Calculated properties

* monoclinic ZrO2 (P21/c), Si on Zr's site next to Sr on Zr's site, charge -1, spin 1/2, about C1 symmetry, nucleus: Zr with 7 O at 2.07 to 2.28 Å, 2.17 Å from the atom with the most spin: DD-PBE0 on HSE06 geometries (remark: this charge is never the stable one) site spin magnetisation (Voronoi-cell integration) -0.001 electrons
* cubic Cu (Fm-3m, no. 225), cleavage along a (100) plane doped with Ir at Cu sites, 3.92 Ir atoms/nm² (1 per 4 primitive surface cells), charge-neutral supercell, cleaved between atomic layers 1.79 Å apart: RPBE on rescaled r²SCAN geometries (remark: not checked against measurements) W_sep(with Ir) − W_sep(pure) per Ir atom for rigid cleavage 0.68 eV, σ_max of the rigid traction–separation curve (estimated at the r²SCAN peak position) 21.5 GPa, relative shift of the maximum traction from the pure-crystal value, estimated at the opening of maximum traction in r2SCAN 17.7 %
* chlorine-doped 2H-WS2 (P63/mmc) at a doping concentration of 2.3×10²¹ cm⁻³ (6.25% of S sites), bulk layered crystal, periodic neutral dopants, undoped r2SCAN+rVV10 lattice, site symmetry 3m, no SOC: HSE06 on r²SCAN+rVV10 geometries (remark: this method missed its lab check; another form is close in energy, and other methods may prefer it; the sampled k-points may miss some valleys) m*e,opt of the undoped host at matched carrier density with jellium compensation 0.582 m₀, Drude plasma frequency of the pristine host with the same electron concentration and a uniform compensating background 2.33 eV
* reactant complex of the gas-phase reaction Ru(cymene) + C6H5OH → RuH(OC6H5)(cymene), triplet; second reactant: a molecular model of a phenolic hydroxyl; surface modeled: an oxidised carbon mask, or a resist; cymene: p-cymene: ωB97X-D3(BJ) Ru-C distance (shortest additional bond between the two reactants) 2.15 Å, Ru-C Mayer bond order (shortest additional bond between the two reactants) 0.44, Ru-C distance (longest additional bond between the two reactants) 2.26 Å, Ru-C Mayer bond order (longest additional bond between the two reactants) 0.52, q_Hirshfeld (first reactant fragment) 0.17 e, summed atomic spin populations Σρ_spin of the reactant 1 fragment 1.28
* tetragonal titanium aluminum nitride (TiAlN2) (I41/amd, no. 141), interstitial B diffusion, kick-out path (B onto the N site, N ejected), top saddle of the three-dimensional diffusion network, B bonded to 2 N and 1 Al: r²SCAN (remark: rough, from a coarse k-mesh) V_rel 12.1 Å3
* amorphous HfO2 with 6.7 OH per nm², C atom (in a molecule with no bond to the surface; bonded to 2 H and 2 C; one of 2 alike) of intact adsorbed Ru(EtCp)2, coverage 0.84 per nm²: r²SCAN on r²SCAN+rVV10 geometries (remark: one small patch, and a learned potential made the glass) ground-state Bader charge of C 0.08 e, QTAIM charge of C in the presence of the core hole, including the hole's charge -1.07 e, Bader electron gain ΔN of the adsorbate in response to core ionization (overestimates the transferred charge) 0.06
* gas-phase ligand-exchange reaction Nb(CH3O)5 + Zn(C2H5)2 → Nb(C2H5)(CH3O)4 + Zn(C2H5)(CH3O): ωB97M-V//ωB97X-D3(BJ) (remark: not checked against measurements) enthalpy change from reactants to products at 298 K 67.7 kJ/mol, reaction Gibbs free energy (T = 100 °C, p = 1 bar) 64.4 kJ/mol, reaction Gibbs free energy (T = 200 °C, p = 1 bar) 63.7 kJ/mol, reaction Gibbs free energy (T = 300 °C, p = 1 bar) 63.0 kJ/mol, reaction Gibbs free energy (T = 400 °C, p = 1 bar) 62.4 kJ/mol
* clean (100) surface of TiN, adsorbed product of the step SiCl3* → SiCl2* + Cl* (earlier: Si2Cl6 dissociates at its bond to SiCl3; SiCl3 = trichlorosilyl), 0.86 nm⁻² coverage: r²SCAN on r²SCAN+rVV10 geometries (remark: the program warned about the relaxation's electronic state; the product may have lower forms) work function Φ of the adsorbate/substrate system 4.65 eV
* amorphous indium gallium zinc oxide with an atomic ratio of In:Ga:Zn = 1:2:1, Ga atom (bonded to 5 O; 3.97 Å from the defect) at interstitial H (charge +1; as a hydroxyl; nearest metals Ga at 2.4 Å, Ga at 2.4 Å, Zn at 2.6 Å, Zn at 2.7 Å and In at 2.8 Å): r²SCAN (remark: not checked against measurements; a learned potential made the glass; without the cell's charged background, about 0.2 eV higher per unit of positive charge; with the core hole its sign may differ) Ga 1s BE shift (initial state only) vs. mean Ga BE of the defect-free film 0.03 eV, initial-state Ga 1s core-level binding energy shift relative to the same atom in the defect-free structure 0.00 eV
* amorphous indium gallium zinc oxide with an atomic ratio of In:Ga:Zn = 1:3:6, mean spectrum of 64 random O atoms, no defects, spectrum broadened by 1 eV and calibrated in energy to the experimental ZnO peak: r²SCAN with a full core hole (remark: not checked against measurements; a learned potential made the glass) O K-edge XAS cross section at the maximum of the sole peak 0.99 Mb
* interstitial fluorine at the Σ3 symmetric tilt grain boundary with (111) boundary plane and [1-10] tilt axis in fluorite NiSi2, one solute per 0.88 nm² of boundary area: PBEsol (remark: not checked against measurements) Δ(2γ_int) per solute atom in the Rice-Wang model, solute at its most stable site on either fracture surface (negative = embrittling) -2.41 eV
* Cl at the Σ11 (113)[1-10] symmetric tilt grain boundary in bcc W, one solute per 1.00 nm² of boundary area: RPBE (remark: the same calculation in r2SCAN missed its lab check) solute segregation energy to the lowest-energy site from a substitutional site in bulk W (negative if bound) -2.80 eV
* H abstraction from adsorbed BH2OC(CH3)(CHC(CH3)(O)), giving BHOC(CH3)(CHC(CH3)(O))* + H*, on Mo(111): rev-vdW-DF2 (remark: this method missed its lab check; a lower, chelated state may have been missed) energy barrier for the surface reaction from the adsorbed initial state 0.03 eV
* interstitial oxygen near the interface between amorphous HfO2 and the underlying amorphous SiO2, 3.4 Å from interface 2 in a-HfO2, bonded to 2 O for q = +2 and to 4 Hf for q = -2, EF at the VBM of a-HfO2, relative to O2 molecules: HSE06 (remark: one site in one model; includes a wider rearrangement of the stack; the defect moves or rebonds away from this site; not checked against measurements) defect formation energy in charge state -2 5.18 eV
* amorphous oxide of Ga and Zn in the atomic ratio 5:1, O atom (of a hydroxyl; neighbours Ga at 1.96 Å (which has 5 O), Ga at 1.97 Å (5 O); H at 1.005 Å; 1.01 Å from the defect) at interstitial H (charge +1; as a hydroxyl; nearest metals Ga at 2.3 Å, Ga at 2.4 Å, Ga at 2.5 Å, Ga at 2.6 Å and Ga at 3.4 Å): r²SCAN ΔSCF (remark: a learned potential made the glass; includes a lasting rearrangement of the glass; without the cell's charged background, about 0.2 eV higher per unit of positive charge) ΔBE(O 1s) relative to the O mean in the defect-free film 0.93 eV
* amorphous indium gallium zinc oxide with an atomic ratio of In:Ga:Zn = 2:3:1, Ga atom (bonded to 5 O; to 4 O without the defect; 3.88 Å from the defect) at an O vacancy with one H 3.9 Å away (charge -1; as H on metal; the missing O was bonded to 1 In, 2 Ga and 1 Zn; the metals nearest to the vacant site are Zn at 1.5 Å, Ga at 1.8 Å, Ga at 2.1 Å, Zn at 2.6 Å and In at 3.6 Å): LAK on r²SCAN geometries (remark: such values missed their lab check; a learned potential made the glass; metals trap two of the electrons, and in HSE06 such forms are almost never as stable as charge +1) C_Q(⁷¹Ga) -12.1 MHz
* amorphous In-Ga oxide (In:Ga = 1:1), Ga atom (neighbours O at 1.81, 1.84, 1.88 and 1.89 Å; nearest metal Ga at 3.18 Å; 2.4 Å from the defect) at interstitial H (charge +1; as a hydroxyl; nearest metals Ga at 2.4 Å, Ga at 2.7 Å, In at 2.8 Å, In at 2.8 Å and In at 2.8 Å): LAK ΔSCF on r²SCAN geometries (remark: not checked against measurements; a learned potential made the glass; without the cell's charged background, about 0.2 eV higher per unit of positive charge) ΔBE(Ga 2p) relative to the Ga mean in the defect-free film 0.47 eV
* beta-Ga2O3 (C2/m), Fe on Ga's site next to interstitial H, in its lowest form at each charge: r²SCAN (remark: the pair may not be bound; the supercell may bias an open shell's anisotropy; not checked against measurements) lowest principal value of the elastic dipole tensor for q = +2, EF = E_VBM (positive = expansive) -0.3 eV, elastic dipole P_mid (intermediate eigenvalue, positive for outward expansion of the crystal), charge +2, EF = VBM 2.9 eV, P_max(q = +2, EF = E_VBM), largest eigenvalue of the elastic dipole tensor (positive = expansion) 4.6 eV
* zinc blende GaAs, W at an interstitial site (W_i), charge +1, spin 1/2, about C3v symmetry, nucleus: W with 4 Ga at 2.57 to 2.74 Å and 6 As at 2.78 to 2.89 Å, part of the defect and with the most spin: DD-PBE0 on HSE06 geometries site spin magnetisation (Voronoi-cell integration) 0.674 electrons
* amorphous oxide of In and Ga in the atomic ratio 3:1, In atom (bonded to 5 O; 3.84 Å from the defect) at an O vacancy holding one H (charge +1; as H on metal; the missing O was bonded to 3 In and 1 Ga; nearest metals In at 2.0 Å, In at 2.4 Å, Ga at 2.5 Å, In at 2.6 Å and In at 2.8 Å): r²SCAN (remark: not checked against measurements; a learned potential made the glass; includes a lasting rearrangement of the glass; without the cell's charged background, about 0.2 eV higher per unit of positive charge; with the core hole its sign may differ) In 1s BE shift (initial state only) vs. mean In BE of the defect-free film 0.12 eV, initial-state In 1s core-level binding energy shift relative to the same atom in the defect-free structure -0.27 eV
* cubic magnesium oxide (MgO) (Fm-3m, no. 225), Mn on the Mg site (Mn_Mg), charge 0, spin 5/2, about Oh symmetry, nucleus: Mg with 6 O at 2.06 to 2.11 Å, 4.22 Å from the atom with the most spin, mean of 6 alike: HSE06 (remark: the isotropic part lacks core polarization) ²⁵Mg HFC principal component Aii (smallest in magnitude) -0.32 MHz, intermediate-magnitude principal value of the ²⁵Mg hyperfine tensor -0.32 MHz, ²⁵Mg HFC principal component Aii (largest in magnitude) -0.58 MHz
* H-containing amorphous SiBCN (8 at.% H, simulated as Si28B24N54C8H10), reaction B-N + HBr → B-Br + H-N of one molecule with one B-N bond, for one 1.43 Å bond taken as typical, between an attacked B with 2 N and 1 C nearest neighbours and a leaving N with 2 B and 1 Si at 107° and 120° to the bond: r²SCAN+rVV10 (remark: not checked against measurements; the glass is a bond-switching model; this glass's gap and easiest reactions may be those of defects) reactant complex energy with respect to the isolated molecule and the empty glass -0.76 eV
* hexagonal molybdenum phosphide (MoP) (P-6m2, no. 187), isolated 0.65 nm thick (11-20) slab, slab of 4 atomic layers, ordered Cl adlayer (5.6 atoms/nm²) on the top surface, 300 K, transport along [1-100]: RPBE on rescaled r²SCAN geometries (remark: not checked against measurements; functionals differ widely on its moments; the adsorbed atoms are so close that they probably repel and overlap) G_ball/W (ΔEF = -0.2 eV) 2.02 G₀/nm, G_ball/W (ΔEF = -0.1 eV) 2.71 G₀/nm, G_ball/W (ΔEF = +0.1 eV) 2.97 G₀/nm, G_ball/W (ΔEF = +0.2 eV) 4.14 G₀/nm
* freestanding (001)-oriented monoclinic ZrO2 (P21/c) thin film with a thickness of 6 cation layers, 2×1 cell, bare, 2 La and 1 V_O per 54 Å² cell with La substituted for Zr, dopants in the outermost cation layer: r²SCAN+rVV10 (remark: not checked against measurements; includes a lasting rearrangement of the host; the k-mesh can miss a band edge) ionisation energy I for the face near the dopant sites 5.98 eV, far-side ionization potential (IP) 8.09 eV, electron affinity Eea of the film face nearer the dopant atoms 1.70 eV, electron affinity χ on the far side of the film 3.82 eV, theoretical band gap (counting any surface states) 4.27 eV
* the reaction SiH2I2* → SiHI2* + H* on Si-terminated CoSi2(111) precovered with 6.3 I per nm², 1.12 nm² cell: rev-vdW-DF2 (remark: the layer has a lower arrangement that the search missed) transition-state Si–H bond length for the bond being broken 2.01 Å, magnitude of the TS imaginary frequency with the slab atoms held fixed 982 cm⁻¹, net adsorbate charge at the transition state from Bader analysis -0.43 e, ΔE_ZPE‡ for the forward reaction -0.13 eV
* amorphous oxide of In and Zn in the atomic ratio 1:1, O atom (bonded to 3 In and 1 Zn at 1.93 to 2.29 Å), no defects, quench #7: r²SCAN with semicore states (remark: such values missed their lab check; a learned potential made the glass) ¹⁷O quadrupole coupling C_Q (eQV_zz/h) 2.22 MHz
* Cu2Al3 (P-3m1), free-standing 0.78 nm thick (10-10) film, 7 atomic layers, both faces Al-terminated: r²SCAN N(EF) 0.381 states/(eV atom)
* 2H-phase WSe2 (P63/mmc) with 4.17% Mn-for-W substitution (dopant concentration 6.7×10²⁰ cm⁻³), no SOC, bulk layered, periodic neutral dopants at the undoped r2SCAN+rVV10 lattice constants, mm2 site: TASK on r²SCAN+rVV10 geometries (remark: not checked against measurements; another form is close in energy, and other methods may prefer it; the valence band edge is ill-defined) theoretical band centre of the majority-spin Mn d impurity band in the band gap above the VBM 0.70 eV, theoretical bottom of the majority-spin manganese d band inside the band gap above the valence-band edge 0.64 eV, theoretical top of the spin-majority Mn d states within the gap relative to the valence band maximum 0.77 eV, electron filling of the spin-majority Mn d-derived gap level 0.0 %, manganese share of the majority-spin Mn d band in the band gap 36 %
* hafnium zirconium oxide (HfZrO4) (Pc, no. 7), C on the O site (C_O), on the O sublattice with 1 Hf and 2 Zr neighbours, average bond length 2.11 Å, total magnetization 0 μB for q = 0 and 1 μB for q = -1, in a metastable structure at q = -1: HISS (remark: one charge is never the lowest (negative U); a lower electronic state was found; from an extrapolated curve; such values missed their lab check) lattice relaxation energy in charge state -1, starting from the relaxed structure of charge state 0 3.40 eV
* amorphous oxide of In and Zn in the atomic ratio 1:2, O atom (neighbours Zn at 1.97 Å (which has 4 O), In at 2.07 Å (5 O), Zn at 2.10 Å (5 O), Zn at 2.41 Å (4 O); 2.37 Å from the defect) at an O vacancy (charge +2; the missing O was bonded to 2 In and 2 Zn; nearest metals Zn at 2.3 Å, Zn at 2.3 Å, In at 2.7 Å, In at 3.0 Å and Zn at 3.0 Å): r²SCAN with a full core hole (remark: such values missed their lab check; a learned potential made the glass) change in oxygen K-edge X-ray absorption onset energy from that of the same atom without the defect -0.36 eV, centre-of-gravity shift of the O K-edge absorption spectrum with respect to the same atom in the defect-free cell -0.24 eV
* surface reaction CH3OH* → CH2OH* + H* on the (111) face of rhodium at an initial methylcyclopentadienyl (MeCp) coverage of 1.9 nm⁻², 1.57 nm² of surface per periodic cell: harmonic transition-state theory on rev-vdW-DF2 (remark: this method missed its lab check on clean surfaces' barriers; any barrier to entering the layer is left out) log₁₀ of the reaction probability per gas-surface collision at 300 °C, without blocking by the layer -3.4
* H-passivated Si(100)-(2×1), each dimer atom bonded to one H, reaction Si-H* + Co(iPr-amd)2 → Si-Co(iPr-amd)* + HiPr-amd (ligand exchange on a hydrogen-ended surface; iPr-amd = N,N'-diisopropylacetamidinato), cell cross-section 1.18 nm² parallel to the surface: RPBE//r²SCAN+rVV10 (remark: not checked against measurements) E_des (product) -0.90 eV